Relaxed structures from a DFT study of interstitial Ni at the Si core of the Frank partial of vacancy type in SiC (P63mc)

They can include metastable forms and reference structures, such as a clean host or a free molecule. Learned potentials proposed many of the starting structures, and made any amorphous part.

The defect in the dipole's cell (C360NiSi360, charge +1, net moment 1 μB), relaxed in r2SCAN:
721
Lattice="15.9459 -19.0004 0.0069 16.0182 19.0004 0.1043 0 0 12.3107" pbc="T T T"
Si 21.261 -10.885 0.049
C 15.93 -9.079 0.035
Si 14.172 -8.37 0.028
Si 19.467 -8.438 0.049
C 14.189 -6.492 0.049
C 21.249 -8.993 0.056
Si 24.792 -8.044 0.073
C 19.474 -6.55 0.065
C 24.794 -6.165 0.072
Si 15.974 -5.933 0.062
Si 21.226 -5.871 0.067
C 16.022 -4.062 0.089
C 21.24 -4.009 0.079
C 10.705 -3.709 0.065
Si 17.782 -3.441 0.088
Si 12.544 -3.337 0.094
C 17.856 -1.567 0.108
Si 16.116 -0.935 0.129
Si 21.278 -0.925 0.074
C 16.103 0.93 0.147
C 21.175 0.909 0.132
Si 19.467 1.556 0.128
C 8.984 2.864 0.119
C 14.282 3.41 0.145
C 19.469 3.427 0.117
Si 10.728 3.744 0.148
Si 21.226 4 0.107
Si 16.018 4.058 0.128
C 10.683 5.604 0.113
Si 7.114 5.745 0.069
C 16.002 5.931 0.109
C 21.264 5.856 0.098
Si 12.452 6.373 0.112
Si 17.762 6.572 0.101
C 7.123 7.655 0.068
C 12.463 8.253 0.096
C 17.763 8.464 0.088
Si 10.655 8.678 0.089
Si 15.987 9.075 0.09
C 10.658 10.565 0.075
C 12.686 -1.512 0.168
Si 10.975 -0.87 0.224
Si 14.372 1.55 0.18
C 11.038 0.918 0.281
Si 9.219 1.023 0.393
Ni 26.215 -1.096 0.679
Si 6.357 0.23 1.229
C 7.996 -3.319 1.412
Si 4.46 -2.307 1.432
C 4.494 -0.358 1.36
C 16.783 -16.756 1.493
C 18.615 -14.202 1.531
C 13.219 -14.056 1.525
Si 15.026 -13.497 1.53
C 9.724 -11.106 1.532
Si 13.279 -10.827 1.547
C 7.941 -8.388 1.512
Si 11.509 -8.149 1.546
C 6.162 -5.675 1.486
Si 7.967 -5.225 1.47
C 2.63 -2.904 1.465
Si 0.807 0.323 1.456
C 6.347 2.285 1.486
Si 2.668 2.878 1.484
Si 20.405 -13.518 1.554
C 15.033 -11.579 1.552
C 20.397 -11.588 1.578
Si 18.603 -10.998 1.567
C 18.593 -9.099 1.582
C 13.26 -8.936 1.56
C 23.921 -8.746 1.607
Si 16.823 -8.461 1.578
Si 22.118 -8.299 1.597
C 16.837 -6.571 1.598
C 22.125 -6.42 1.606
C 11.514 -6.268 1.56
Si 18.601 -5.941 1.605
Si 13.333 -5.834 1.59
Si 23.874 -5.687 1.609
C 18.636 -4.068 1.624
C 13.392 -3.985 1.629
C 23.864 -3.828 1.608
Si 15.174 -3.42 1.634
Si 20.382 -3.412 1.622
Si 9.814 -3.012 1.607
Si 25.536 -2.98 1.641
C 29.13 -2.952 1.611
C 20.461 -1.551 1.636
Si 23.938 -0.957 1.555
C 30.906 -0.313 1.59
Si 27.395 0.519 1.64
C 23.83 0.845 1.6
Si 22.04 1.478 1.648
C 27.317 2.478 1.621
Si 29.185 3.012 1.617
Si 8.035 3.307 1.633
C 22.075 3.332 1.638
Si 23.861 3.787 1.616
C 8.025 5.218 1.62
C 23.919 5.636 1.621
C 18.631 5.934 1.642
Si 25.742 5.995 1.628
Si 9.772 6.096 1.645
Si 15.119 6.535 1.647
Si 20.404 6.514 1.634
C 9.792 7.982 1.63
Si 7.977 8.372 1.61
C 15.118 8.422 1.632
C 20.412 8.394 1.624
Si 23.988 8.723 1.623
Si 13.325 8.937 1.632
Si 18.65 9.078 1.625
C 13.316 10.84 1.618
C 18.639 10.976 1.613
Si 11.508 11.292 1.613
Si 22.199 11.415 1.61
Si 16.857 11.629 1.613
C 11.494 13.217 1.607
C 16.841 13.552 1.601
Si 13.227 14.069 1.608
Si 18.64 14.171 1.591
Si 14.992 16.744 1.591
C 15.269 -1.555 1.671
Si 13.541 -0.916 1.705
Si 18.701 -0.938 1.651
C 13.559 0.926 1.734
C 18.648 0.926 1.671
Si 16.924 1.563 1.685
C 11.672 3.321 1.698
C 16.878 3.44 1.668
Si 13.401 3.989 1.683
Si 18.622 4.06 1.655
C 13.365 5.841 1.655
C 9.946 -1.18 1.793
Si 11.821 1.506 1.795
C 8.76 -0.071 2.043
C 7.281 -0.562 2.614
Si 7.18 -2.511 2.907
Si 3.573 0.305 2.934
C 14.047 -16.695 3.044
Si 15.882 -16.095 3.04
Si 8.843 -7.849 3.05
C 8.829 -5.951 3.027
Si 5.312 -4.948 3.019
C 5.345 -3.004 2.981
C 1.726 -0.327 2.982
C 3.587 2.237 3.014
Si 5.405 2.908 3.034
C 15.912 -14.175 3.065
Si 17.712 -13.556 3.074
Si 12.374 -13.302 3.069
C 17.713 -11.639 3.1
C 12.378 -11.39 3.082
Si 15.937 -10.973 3.095
Si 21.261 -10.884 3.124
Si 10.632 -10.571 3.072
C 15.93 -9.078 3.111
C 21.25 -8.993 3.129
C 10.596 -8.681 3.079
Si 14.172 -8.369 3.105
Si 19.468 -8.437 3.126
Si 24.793 -8.042 3.147
C 14.19 -6.492 3.126
C 19.476 -6.549 3.141
C 24.797 -6.163 3.146
Si 15.975 -5.932 3.14
Si 21.229 -5.87 3.148
Si 10.657 -5.573 3.098
C 10.705 -3.709 3.142
Si 28.185 -2.341 3.148
C 5.38 4.871 3.085
Si 7.114 5.746 3.147
C 7.123 7.655 3.146
Si 19.536 11.586 3.149
C 14.15 13.486 3.147
C 19.527 13.506 3.133
Si 15.934 14.181 3.14
C 15.912 16.112 3.129
Si 17.737 16.748 3.109
Si 26.521 -5.282 3.159
C 16.023 -4.062 3.168
C 21.246 -4.006 3.158
Si 17.785 -3.44 3.168
Si 12.543 -3.337 3.172
Si 22.979 -3.331 3.169
C 26.499 -3.332 3.165
C 17.86 -1.566 3.194
C 12.685 -1.512 3.247
C 23.12 -1.47 3.167
Si 16.12 -0.936 3.211
Si 21.318 -0.926 3.181
C 28.155 -0.271 3.172
Si 30.022 0.359 3.152
C 16.111 0.929 3.235
C 21.212 0.908 3.192
Si 19.492 1.552 3.202
C 8.983 2.864 3.197
C 24.679 3.135 3.186
Si 26.52 3.319 3.176
C 14.284 3.409 3.225
C 19.477 3.423 3.19
Si 10.727 3.744 3.226
Si 21.233 3.993 3.178
Si 16.021 4.057 3.208
C 26.596 5.238 3.165
C 10.683 5.604 3.191
C 16.003 5.93 3.188
C 21.267 5.852 3.168
Si 23.065 6.331 3.163
Si 12.452 6.373 3.191
Si 17.763 6.572 3.18
C 23.071 8.204 3.161
C 12.463 8.253 3.174
C 17.764 8.463 3.166
Si 10.655 8.679 3.167
Si 21.316 8.958 3.161
Si 15.988 9.075 3.168
C 10.659 10.565 3.153
C 21.301 10.847 3.151
C 15.973 10.979 3.155
Si 14.175 11.544 3.156
Si 10.975 -0.87 3.302
Si 14.377 1.549 3.263
C 11.037 0.918 3.36
Si 24.289 1.364 3.37
Si 9.218 1.023 3.471
Si 6.356 0.23 4.307
C 4.494 -0.357 4.439
Si 7.967 -5.224 4.548
C 7.995 -3.319 4.49
C 2.63 -2.903 4.543
Si 4.46 -2.306 4.511
Si 0.811 0.323 4.54
C 16.787 -16.754 4.572
C 18.616 -14.2 4.608
C 13.232 -14.04 4.602
Si 15.031 -13.488 4.609
Si 20.405 -13.518 4.631
C 15.038 -11.572 4.63
C 9.728 -11.098 4.61
Si 18.604 -10.997 4.644
Si 13.281 -10.825 4.624
C 13.261 -8.934 4.638
C 7.941 -8.386 4.589
Si 11.509 -8.149 4.623
C 11.514 -6.267 4.637
C 6.162 -5.674 4.564
C 25.324 0.428 4.628
C 6.347 2.285 4.563
Si 2.669 2.879 4.563
C 20.398 -11.587 4.655
C 18.594 -9.098 4.659
C 23.921 -8.746 4.684
Si 16.824 -8.46 4.655
Si 22.113 -8.308 4.676
C 16.839 -6.57 4.676
C 22.114 -6.439 4.685
Si 18.604 -5.94 4.683
Si 13.333 -5.834 4.667
Si 23.862 -5.722 4.693
C 18.641 -4.066 4.702
C 13.392 -3.985 4.706
C 23.846 -3.905 4.694
Si 15.175 -3.42 4.712
Si 20.389 -3.408 4.703
Si 9.814 -3.012 4.685
Si 25.492 -2.986 4.701
C 29.123 -2.94 4.684
C 15.268 -1.556 4.75
C 20.48 -1.546 4.724
Si 24.226 -1.115 4.671
Si 18.719 -0.937 4.733
C 30.928 -0.31 4.676
Si 27.236 0.532 4.676
Si 22.165 1.531 4.674
C 27.373 2.518 4.693
Si 29.195 3.03 4.694
Si 8.034 3.307 4.711
C 16.888 3.438 4.747
C 22.076 3.38 4.719
Si 23.859 3.833 4.714
Si 18.632 4.056 4.734
C 8.025 5.218 4.697
C 23.924 5.667 4.711
C 13.365 5.84 4.732
C 18.635 5.931 4.719
Si 25.748 6.007 4.706
Si 9.772 6.095 4.722
Si 15.119 6.535 4.725
Si 20.409 6.508 4.712
C 9.793 7.981 4.708
Si 7.978 8.373 4.687
C 15.119 8.421 4.71
C 20.413 8.39 4.701
Si 23.989 8.726 4.701
Si 13.325 8.937 4.71
Si 18.651 9.076 4.702
C 13.317 10.838 4.696
C 18.639 10.975 4.691
Si 11.509 11.292 4.692
Si 22.199 11.417 4.688
Si 16.857 11.63 4.691
C 11.498 13.213 4.686
C 16.842 13.553 4.68
Si 13.224 14.08 4.685
Si 18.64 14.172 4.67
Si 14.989 16.749 4.67
Si 13.541 -0.917 4.783
C 13.559 0.925 4.813
C 18.692 0.927 4.756
Si 16.95 1.562 4.768
C 11.672 3.321 4.775
Si 13.402 3.989 4.76
C 9.944 -1.18 4.87
Si 11.821 1.506 4.873
C 8.759 -0.071 5.12
C 7.28 -0.562 5.692
Si 7.18 -2.512 5.985
Si 3.573 0.305 6.014
C 14.048 -16.693 6.12
Si 15.88 -16.097 6.117
C 15.913 -14.174 6.142
Si 12.38 -13.297 6.145
Si 8.843 -7.848 6.127
C 8.828 -5.95 6.104
Si 5.312 -4.947 6.096
C 5.345 -3.003 6.058
C 1.728 -0.326 6.064
C 3.587 2.237 6.092
Si 5.404 2.908 6.112
Si 17.713 -13.556 6.151
C 17.714 -11.638 6.177
C 12.379 -11.387 6.161
Si 15.94 -10.97 6.173
Si 21.261 -10.887 6.203
Si 10.633 -10.568 6.152
C 15.931 -9.076 6.189
C 21.248 -8.998 6.209
C 10.596 -8.678 6.157
Si 14.173 -8.368 6.183
Si 19.468 -8.437 6.204
Si 24.796 -8.047 6.227
C 14.19 -6.491 6.204
C 19.477 -6.548 6.22
C 24.8 -6.175 6.228
Si 15.976 -5.932 6.217
Si 21.23 -5.868 6.225
Si 10.656 -5.573 6.176
Si 26.521 -5.273 6.232
C 16.025 -4.062 6.245
C 21.251 -4 6.236
C 10.704 -3.709 6.22
Si 17.787 -3.439 6.245
Si 12.543 -3.338 6.249
Si 22.99 -3.323 6.229
C 26.498 -3.338 6.23
Si 28.171 -2.338 6.221
C 23.167 -1.423 6.219
C 28.099 -0.274 6.208
Si 29.986 0.354 6.21
Si 24.597 1.238 6.203
C 24.693 3.082 6.228
Si 26.55 3.327 6.235
C 5.38 4.871 6.163
C 26.597 5.246 6.243
Si 7.114 5.745 6.224
Si 23.065 6.343 6.245
C 7.123 7.654 6.223
C 23.07 8.213 6.241
C 17.764 8.463 6.243
Si 10.656 8.677 6.245
Si 21.315 8.961 6.238
Si 15.988 9.076 6.245
C 10.661 10.561 6.23
C 21.3 10.849 6.228
C 15.972 10.979 6.233
Si 14.174 11.547 6.232
Si 19.536 11.587 6.227
C 14.148 13.49 6.224
C 19.527 13.506 6.211
Si 15.932 14.183 6.218
C 15.909 16.113 6.207
Si 17.735 16.749 6.187
C 17.865 -1.566 6.268
C 12.683 -1.513 6.323
Si 16.123 -0.937 6.286
Si 21.369 -0.907 6.251
C 16.119 0.928 6.308
C 21.339 0.926 6.279
Si 14.382 1.549 6.338
Si 19.565 1.553 6.283
C 8.983 2.864 6.274
C 14.286 3.409 6.301
C 19.488 3.422 6.272
Si 10.727 3.744 6.303
Si 21.241 3.99 6.265
Si 16.023 4.056 6.284
C 10.683 5.604 6.268
C 16.004 5.929 6.265
C 21.27 5.853 6.253
Si 12.452 6.372 6.268
Si 17.763 6.571 6.256
C 12.464 8.251 6.252
Si 10.973 -0.87 6.379
C 11.036 0.918 6.436
Si 9.217 1.023 6.549
Si 6.356 0.23 7.386
C 4.494 -0.358 7.518
C 16.784 -16.755 7.65
C 6.162 -5.674 7.642
Si 7.967 -5.224 7.626
C 7.995 -3.319 7.568
C 2.63 -2.903 7.621
Si 4.46 -2.306 7.588
Si 0.798 0.323 7.614
C 6.346 2.285 7.641
Si 2.667 2.878 7.64
C 18.616 -14.201 7.687
C 13.233 -14.038 7.679
Si 15.032 -13.487 7.685
Si 20.404 -13.519 7.71
C 15.039 -11.572 7.707
C 20.398 -11.589 7.734
C 9.726 -11.097 7.688
Si 18.604 -10.998 7.722
Si 13.283 -10.824 7.703
C 18.594 -9.098 7.737
C 13.261 -8.933 7.716
Si 16.825 -8.459 7.734
C 7.942 -8.383 7.667
Si 11.509 -8.148 7.702
C 11.514 -6.267 7.715
Si 13.333 -5.834 7.745
C 30.903 -0.309 7.747
C 25.357 0.425 7.712
Si 27.242 0.521 7.743
Si 18.64 14.172 7.747
Si 14.979 16.751 7.745
C 23.921 -8.75 7.763
Si 22.114 -8.309 7.753
C 16.839 -6.569 7.754
C 22.114 -6.44 7.762
Si 18.604 -5.938 7.76
Si 23.861 -5.718 7.764
C 18.643 -4.064 7.778
C 13.391 -3.985 7.783
C 23.843 -3.896 7.766
Si 15.174 -3.42 7.788
Si 20.391 -3.401 7.775
Si 9.814 -3.012 7.763
Si 25.495 -2.981 7.766
C 29.114 -2.937 7.761
C 15.265 -1.556 7.822
C 20.492 -1.536 7.787
Si 24.235 -1.104 7.751
Si 18.727 -0.937 7.802
C 18.709 0.928 7.82
Si 16.96 1.562 7.835
C 27.375 2.521 7.767
Si 29.194 3.03 7.767
Si 8.034 3.307 7.788
C 16.888 3.438 7.822
C 22.088 3.358 7.806
Si 23.869 3.803 7.772
Si 13.402 3.989 7.836
Si 18.631 4.056 7.809
C 8.025 5.218 7.775
C 23.928 5.649 7.772
C 13.365 5.84 7.809
C 18.633 5.932 7.795
Si 25.748 6.007 7.783
Si 9.772 6.095 7.8
Si 15.119 6.535 7.801
Si 20.405 6.514 7.786
C 9.793 7.98 7.785
Si 7.978 8.37 7.765
C 15.119 8.421 7.787
C 20.411 8.395 7.777
Si 23.99 8.731 7.778
Si 13.325 8.937 7.787
Si 18.65 9.078 7.779
C 13.316 10.838 7.772
C 18.638 10.976 7.768
Si 11.509 11.293 7.768
Si 22.199 11.417 7.765
Si 16.857 11.63 7.769
C 11.496 13.213 7.763
C 16.841 13.553 7.757
Si 13.219 14.082 7.76
C 9.944 -1.18 7.948
Si 13.54 -0.917 7.857
C 13.558 0.925 7.886
Si 11.82 1.506 7.948
Si 22.209 1.506 7.889
C 11.672 3.321 7.852
C 8.759 -0.071 8.198
C 7.28 -0.562 8.77
C 5.345 -3.004 9.136
Si 7.18 -2.512 9.063
C 1.722 -0.327 9.139
Si 3.57 0.305 9.091
Si 24.48 1.265 9.135
C 14.042 -16.695 9.199
Si 15.876 -16.098 9.194
C 15.911 -14.175 9.22
Si 17.712 -13.557 9.229
Si 12.379 -13.298 9.221
C 12.38 -11.387 9.238
Si 10.633 -10.569 9.23
C 10.596 -8.679 9.235
Si 8.843 -7.848 9.206
C 8.829 -5.95 9.183
Si 5.312 -4.948 9.174
C 3.585 2.236 9.17
Si 5.404 2.908 9.19
C 5.38 4.871 9.242
C 17.713 -11.639 9.255
Si 15.939 -10.971 9.25
Si 21.26 -10.887 9.281
C 15.931 -9.077 9.267
C 21.248 -8.998 9.287
Si 14.173 -8.369 9.261
Si 19.468 -8.437 9.282
Si 24.795 -8.047 9.303
C 14.19 -6.492 9.282
C 19.475 -6.549 9.298
C 24.799 -6.175 9.302
Si 15.975 -5.933 9.295
Si 21.229 -5.869 9.3
Si 10.657 -5.573 9.254
Si 26.518 -5.273 9.305
C 16.023 -4.062 9.321
C 21.246 -4.001 9.311
C 10.705 -3.709 9.298
Si 17.784 -3.439 9.319
Si 12.543 -3.338 9.326
Si 22.981 -3.322 9.298
C 26.492 -3.336 9.305
Si 28.163 -2.338 9.297
C 17.856 -1.566 9.333
C 23.148 -1.422 9.289
Si 21.343 -0.911 9.334
C 28.078 -0.273 9.293
Si 29.973 0.355 9.288
C 24.693 3.094 9.299
Si 26.538 3.329 9.304
C 19.478 3.424 9.349
Si 21.23 4.001 9.334
C 26.597 5.247 9.318
C 10.683 5.604 9.346
Si 7.114 5.745 9.302
C 16.003 5.93 9.342
C 21.266 5.859 9.323
Si 23.064 6.341 9.309
Si 12.452 6.372 9.345
Si 17.763 6.572 9.332
C 7.123 7.654 9.302
C 23.071 8.211 9.313
C 12.464 8.252 9.329
C 17.763 8.464 9.321
Si 10.656 8.677 9.322
Si 21.315 8.96 9.314
Si 15.987 9.075 9.323
C 10.66 10.561 9.308
C 21.3 10.849 9.306
C 15.972 10.979 9.31
Si 14.174 11.545 9.308
Si 19.536 11.586 9.304
C 14.148 13.488 9.298
C 19.527 13.506 9.288
Si 15.932 14.182 9.294
C 15.908 16.113 9.281
Si 17.734 16.748 9.263
C 12.684 -1.512 9.4
Si 16.118 -0.936 9.357
C 16.114 0.929 9.373
C 21.266 0.92 9.397
Si 14.379 1.55 9.409
Si 19.525 1.554 9.371
C 8.983 2.864 9.352
C 14.284 3.409 9.377
Si 10.727 3.744 9.38
Si 16.021 4.056 9.359
Si 10.974 -0.87 9.456
C 11.036 0.918 9.513
Si 9.217 1.023 9.626
Si 6.356 0.23 10.463
C 7.996 -3.319 10.646
C 4.493 -0.358 10.594
C 16.781 -16.756 10.728
C 7.941 -8.387 10.745
C 6.162 -5.674 10.719
Si 7.968 -5.225 10.704
C 2.63 -2.904 10.697
Si 4.46 -2.307 10.665
Si 0.802 0.323 10.69
C 6.347 2.284 10.719
Si 2.666 2.877 10.718
C 18.614 -14.202 10.764
C 13.227 -14.045 10.757
Si 15.027 -13.491 10.762
Si 20.404 -13.519 10.788
C 15.037 -11.575 10.784
C 20.398 -11.588 10.813
C 9.727 -11.101 10.766
Si 18.603 -10.999 10.8
Si 13.281 -10.826 10.781
C 18.593 -9.099 10.815
C 13.26 -8.935 10.794
C 23.921 -8.747 10.841
Si 16.823 -8.461 10.812
Si 22.112 -8.309 10.829
Si 11.509 -8.149 10.78
C 16.837 -6.572 10.832
C 22.113 -6.44 10.838
C 11.514 -6.268 10.793
Si 18.601 -5.942 10.838
Si 13.333 -5.834 10.823
Si 23.859 -5.721 10.835
C 23.837 -3.903 10.837
Si 20.379 -3.412 10.85
Si 9.814 -3.012 10.84
Si 25.478 -2.985 10.828
C 29.122 -2.949 10.828
C 20.448 -1.553 10.849
Si 24.186 -1.112 10.829
C 30.9 -0.314 10.821
C 25.233 0.452 10.792
Si 27.175 0.554 10.795
C 27.357 2.517 10.84
Si 29.184 3.024 10.841
Si 23.853 3.829 10.826
C 23.921 5.664 10.84
Si 7.978 8.372 10.843
C 13.315 10.84 10.85
C 18.639 10.976 10.846
Si 11.507 11.291 10.845
Si 22.199 11.416 10.843
Si 16.857 11.629 10.846
C 11.493 13.216 10.841
C 16.841 13.552 10.834
Si 13.223 14.071 10.834
Si 18.64 14.171 10.824
Si 14.986 16.746 10.819
C 18.634 -4.069 10.856
C 13.392 -3.985 10.861
Si 15.174 -3.42 10.865
C 15.268 -1.555 10.899
Si 13.541 -0.916 10.935
Si 18.697 -0.937 10.872
C 18.659 0.928 10.895
Si 16.93 1.563 10.911
Si 8.035 3.306 10.866
C 11.671 3.321 10.929
C 16.88 3.44 10.899
C 22.062 3.39 10.875
Si 13.401 3.989 10.914
Si 18.624 4.06 10.886
C 8.025 5.218 10.853
C 13.365 5.841 10.887
C 18.632 5.934 10.873
Si 25.746 6.003 10.859
Si 9.772 6.095 10.878
Si 15.119 6.535 10.879
Si 20.406 6.512 10.864
C 9.793 7.981 10.863
C 15.118 8.422 10.865
C 20.412 8.393 10.856
Si 23.989 8.724 10.856
Si 13.325 8.937 10.864
Si 18.65 9.077 10.857
C 9.945 -1.18 11.026
C 13.559 0.926 10.961
Si 11.82 1.506 11.025
Si 22.098 1.544 10.97
C 8.76 -0.071 11.276
C 7.281 -0.562 11.847
Si 7.18 -2.512 12.14
Si 24.248 1.371 12.116
C 5.345 -3.004 12.213
C 1.725 -0.327 12.215
Si 3.573 0.305 12.167
C 3.586 2.236 12.247
C 14.03 -16.706 12.276
Si 15.877 -16.1 12.273
C 15.907 -14.179 12.298
Si 17.71 -13.558 12.307
Si 12.372 -13.305 12.298
C 17.712 -11.64 12.333
C 12.377 -11.393 12.316
Si 15.937 -10.974 12.328
Si 10.631 -10.572 12.308
C 10.596 -8.681 12.313
Si 8.843 -7.85 12.283
C 8.829 -5.951 12.26
Si 10.657 -5.573 12.332
Si 5.312 -4.948 12.252
C 23.053 -1.466 12.319
C 28.063 -0.281 12.336
Si 5.404 2.908 12.267
C 24.673 3.131 12.348
C 5.38 4.871 12.319
Si 17.736 16.747 12.34
Si 26.512 -5.291 12.385
Si 22.966 -3.326 12.361
C 26.492 -3.331 12.373
Si 28.208 -2.402 12.376
Si 30.001 0.351 12.365
Si 26.512 3.31 12.372
C 26.593 5.232 12.4
Si 23.064 6.331 12.393
C 23.071 8.204 12.394
Si 21.316 8.958 12.393
C 21.301 10.847 12.384
C 15.972 10.979 12.388
Si 14.174 11.544 12.387
Si 19.536 11.585 12.382
C 14.149 13.487 12.377
C 19.527 13.506 12.366
Si 15.933 14.181 12.371
C 15.909 16.112 12.359
